## baddeleyite (zirconium(IV) oxide), Mg–N complex (Mg(Zr)–N(O)), lowest formation energy configuration for each q
DD-r2SCAN results
remark: its two charges lie on unlike sites or axes; not checked against measurements
trap level E_t − E_v (0/+1): 2.55 eV
pressure dependence of the (+1/0) level above E_V, d(E_T − E_V)/dP: -5 meV/GPa
d(E_C − E_T)/dp, +1/0 level: 6 meV/GPa

## rhombohedral LaAlO3 in R-3c, Fe on Al's site, net spin 5 μB at charge 0 and 4 μB at charge -1
HISS results
remark: this method missed its lab check
trap level E_t − E_v (-1/0): 4.00 eV
trap depth E_c − E_t (-1/0): 2.16 eV

## bixbyite In2O3 in Ia-3, F on O's site next to Zn on In's site, in its lowest form at each charge
DD-r2SCAN results
remark: not checked against measurements
trap level E_t − E_v (0/+1): 0.96 eV
pressure dependence of the (+1/0) level above E_V, d(E_T − E_V)/dP: -2 meV/GPa
d(E_C − E_T)/dp, +1/0 level: 37 meV/GPa

## zircon (ZrSiO4), N in an interstitial position (N(i))
hybrid DFT (HSE06) results
remark: a lower state may be missing; an unsure finite-size correction; the carriers may be the host's own; a charge may not be stable; the host's gap may be too narrow; this method missed its lab check
trap level E_t − E_v (+3/+5): 0.57 eV
trap depth E_c − E_t (+3/+5): 5.89 eV

## rutile germanium(IV) oxide in P42/mnm, #136, Rh-for-Ge substitution (Rh(Ge))
hybrid DFT (HSE06) results
remark: less sure for a partly filled d or f shell; the host's gap may be too narrow
trap level E_t − E_v (0/+1): 0.67 eV
trap depth E_c − E_t (0/+1): 3.10 eV
trap level E_t − E_v (-1/0): 1.92 eV
trap depth E_c − E_t (-1/0): 1.85 eV

## diamond cubic Si in Fd-3m, In on Si's site next to Se on Si's site, net spin 0 μB at charge +1 and 1 μB at charge 0
HISS results
remark: this method missed its lab check
trap level E_t − E_v (0/+1): 1.22 eV
trap depth E_c − E_t (0/+1): 0.20 eV

## aluminium nitride, W-for-Al substitution (W(Al)), total magnetic moment 1 μB for q = +2 and 2 μB for q = +1
HISS results
remark: this method missed its lab check
trap level E_t − E_v (+1/+2): 2.60 eV
trap depth E_c − E_t (+1/+2): 4.02 eV

## B-Nb2O5 in C2/c, interstitial Au
DD-RSH-CAM results
remark: a lower state may be missing; spin-orbit coupling matters here, and is left out; less sure for a partly filled d or f shell; an unsure finite-size correction; this method missed its lab check
trap level E_t − E_v (+3/+5): 1.73 eV
trap depth E_c − E_t (+3/+5): 3.09 eV

## silicon carbodiimide nitride in Aea2, #41, Cd-for-Si substitution (Cd(Si))
DD-RSH-CAM results
remark: the carriers may be the host's own; a charge may not be stable
trap level E_t − E_v (-4/-2): 6.12 eV
trap depth E_c − E_t (-4/-2): 1.33 eV

## Aurivillius-phase strontium bismuth tantalum oxide in Cmc21, #36, Ir-for-Sr substitution (Ir(Sr))
G₀W₀@r2SCAN + r2SCAN relaxation energies results
remark: spin-orbit coupling matters here, and is left out; less sure for a partly filled d or f shell; the host's gap is unsure; not converged with the cell's size; not checked against measurements
trap level E_t − E_v (+2/+3): 1.08 eV
trap level E_t − E_v (+1/+2): 1.53 eV
trap level E_t − E_v (-1/+1): 2.71 eV

## MgZn3Se4 in P-43m, interstitial As, an ordered alloy
hybrid DFT (HSE06) results
remark: a lower state may be missing; the guest may have taken a host atom's site; the host's gap may be too narrow; this method missed its lab check
trap level E_t − E_v (+1/+3): 0.44 eV
trap depth E_c − E_t (+1/+3): 2.20 eV

## 4H-SiC in P63mc, Be on Si's site next to Mg on Si's site, on the hexagonal site of Si and the hexagonal site of Si, net spin 1 μB at charge -1 and 0 μB at charge -2, in a metastable form at charge -2
HISS results
remark: the spin is unsure; this method missed its lab check
trap level E_t − E_v (-2/-1): 1.39 eV
trap depth E_c − E_t (-2/-1): 2.29 eV

## galena (lead monosulfide), Pd-for-Pb substitution (Pd(Pb))
DD-RSH-CAM results
remark: spin-orbit coupling matters here, and is left out; less sure for a partly filled d or f shell; this method missed its lab check
trap level E_t − E_v (-2/0): 0.18 eV
trap depth E_c − E_t (-2/0): 0.41 eV

## cubic zinc monosulfide, Ag–vacancy complex (Ag(Zn)–V(S)), lowest formation energy configuration for each q
DD-r2SCAN results
remark: not checked against measurements
trap level E_t − E_v (-1/+1): 1.83 eV
pressure dependence of the (+1/-1) level above E_V, d(E_T − E_V)/dP: -139 meV/GPa
d(E_C − E_T)/dp, +1/-1 level: 201 meV/GPa

## indium monophosphide, Be–N complex (Be(In)–N(P)), lowest formation energy configuration for each q
DFT (r2SCAN) results
remark: the pair may not be bound; one charge would lose its carrier to a band
trap level E_t − E_v (-1/+2): -0.17 eV
pressure dependence of the (+2/-1) level above E_V, d(E_T − E_V)/dP: -137 meV/GPa
d(E_C − E_T)/dp, +2/-1 level: 223 meV/GPa

## HfZrO4 in Pc, Sr on Hf's site, net spin 1 μB at charge -1 and 0 μB at charge -2
hybrid DFT (HSE06) results
remark: one charge is never the lowest (negative U)
trap level E_t − E_v (-2/-1): 1.02 eV
trap depth E_c − E_t (-2/-1): 4.59 eV

## zircon-type hafnium(IV) silicate, W-for-Si substitution (W(Si))
DD-RSH-CAM results
remark: spin-orbit coupling matters here, and is left out; less sure for a partly filled d or f shell
trap level E_t − E_v (+1/+2): 4.29 eV
trap depth E_c − E_t (+1/+2): 4.60 eV
trap level E_t − E_v (0/+1): 5.23 eV
trap depth E_c − E_t (0/+1): 3.66 eV
trap level E_t − E_v (-1/0): 6.51 eV
trap depth E_c − E_t (-1/0): 2.39 eV

## ferroelectric lithium metaniobate in R3c, #161, Ag-for-Nb substitution (Ag(Nb))
G₀W₀@r2SCAN + r2SCAN relaxation energies results
remark: less sure for a partly filled d or f shell; a charge may not be stable; the host's gap is unsure; not converged with the cell's size; not checked against measurements
trap level E_t − E_v (-1/0): 1.76 eV

## stibnite Sb2S3 in Pnma, F on S's site, on the 4c site with 3 Sb neighbours at a mean 2.75 Å
r2SCAN+rVV10 with HSE06 band edges results
remark: this method missed its lab check
trap level E_t − E_v (-1/+1): 1.35 eV
trap depth E_c − E_t (-1/+1): 0.48 eV

## excess Zn atom in non-crystalline SrTiO3, mean of per-cell minimum-energy sites
DD-PBE0 on r2SCAN geometries results
remark: not checked against measurements; a learned potential made the glass; a charge between them is left out, as it didn't stay on the guest
trap level E_t − E_v (0/+2): 4.33 eV

## an extra Ru atom in hydrogenated amorphous silicon carbonitride (SiCN:H) with 21% H, mean over cells' lowest sites
DFT (r2SCAN) results
remark: not checked against measurements; the glass is a bond-switching model; charge or spin leaves the guest in some cells; the guest binds to a flaw of the glass in some cells; inside a band
trap level E_t − E_v (+2/+3): -1.07 eV

## InAlP2 in P-4m2, #115, Cd-for-Al substitution (Cd(Al))
hybrid DFT (HSE06) results
remark: may be too deep; not checked against measurements
trap level E_t − E_v (-1/0): 0.20 eV
trap depth E_c − E_t (-1/0): 2.06 eV

## excess Ni atom in non-crystalline MgSiO3, mean of per-cell minimum-energy sites
DFT (r2SCAN) results
remark: not checked against measurements; a learned potential made the glass
trap level E_t − E_v (+1/+2): 1.70 eV
trap level E_t − E_v (-1/+1): 3.29 eV

## Bi3SbTe6 in R-3m, B on Te's site, an ordered alloy, on the 3a site with 6 Bi neighbours at a mean 3.26 Å
DD-RSH-CAM results
remark: spin-orbit coupling matters here, and is left out; a charge may not be stable; an unsure finite-size correction; this method missed its lab check
trap level E_t − E_v (+1/+5): 0.24 eV
trap depth E_c − E_t (+1/+5): 0.32 eV

## NO on P's site in free-standing monolayer phosphorene
r2SCAN+rVV10 results
remark: the carrier is lower when delocalised; such values missed their lab check
trap level E_t − E_v (-1/0): 1.57 eV
trap depth E_c − E_t (-1/0): -0.54 eV
vacuum-aligned ε(0/-1): -3.62 eV

## zinc telluride, Al–H complex (Al(Zn)–H(i)), lowest formation energy configuration for each q
DD-r2SCAN results
remark: the pair may not be bound; not checked against measurements
trap level E_t − E_v (0/+2): 0.49 eV
pressure dependence of the (+2/0) level above E_V, d(E_T − E_V)/dP: -71 meV/GPa
d(E_C − E_T)/dp, +2/0 level: 176 meV/GPa

## gallium mononitride, O–vacancy complex (O(N)–V(Ga)), total magnetic moment 1 μB for q = +1 and 2 μB for q = 0
DD-r2SCAN results
remark: the spin is unsure; may be a broken-symmetry spin state
trap level E_t − E_v (0/+1): 1.16 eV
trap depth E_c − E_t (0/+1): 2.53 eV

## indium gallium zinc oxide in P2/m, #10, Hf–W complex (Hf(In)–W(In)), ordered cation arrangement, In site with 6 O at 2.19 Å average plus In site with 6 O at 2.19 Å average, magnetization 1 μB in charge state +3, 2 μB in charge state +2, metastable geometry in charge state +3
DFT (r2SCAN) results
remark: the pair isn't bound at some charges; this method missed its lab check
trap level E_t − E_v (+2/+3): 1.45 eV
trap depth E_c − E_t (+2/+3): 0.34 eV

## gallium monoarsenide, S–vacancy complex (S(As)–V(Ga)), total magnetic moment 1 μB for q = -1 and 0 μB for q = -2
HISS results
remark: this method missed its lab check
trap level E_t − E_v (-2/-1): 0.70 eV
trap depth E_c − E_t (-2/-1): 1.02 eV

## monoclinic HfO2 in P21/c, Si on Hf's site next to a vacancy of O, on the O site with 3 Hf neighbours at a mean 2.08 Å, net spin 1 μB at charge +1 and 0 μB at charge 0, in a metastable form at charge +1
DD-r2SCAN results
remark: one charge is never the lowest (negative U)
trap level E_t − E_v (0/+1): 3.93 eV
trap depth E_c − E_t (0/+1): 2.65 eV

## 2H-MoS2 in P63/mmc, interstitial H, net spin 1 μB at charge 0 and 0 μB at charge -1
DD-r2SCAN results
trap level E_t − E_v (-1/0): 1.12 eV
trap depth E_c − E_t (-1/0): 0.25 eV

## cadmium(II) telluride, tellurium divacancy (V(Te)–V(Te)), lowest formation energy configuration for each q
DFT (r2SCAN) results
remark: the pair may not be bound; not checked against measurements
trap level E_t − E_v (+2/+4): 0.06 eV
pressure dependence of the (+4/+2) level above E_V, d(E_T − E_V)/dP: -195 meV/GPa
d(E_C − E_T)/dp, +4/+2 level: 275 meV/GPa